DFT results

- B3 AlP, (110) surface, 11.6 Å thick film: PBE ionization potential (IP) 5.77 eV